Formula & Symmetry & Functional & Bulk modulus [GPa] \\
\hline
Cu20O8(AsO4)7(SeO4) & P1 & r2SCAN+U & 86 \\